DFT results

| Crystal | Case | experiment | Theory | Calculated E_g [eV] |
|---|---|---|---|---|
| zincblende magnesium selenide | ε_biax = +2.25% in the (111) plane | unstrained MgSe (zinc blende, F-43m): band gap = 4.05 eV (300 K) | HSE06 | 3.34 |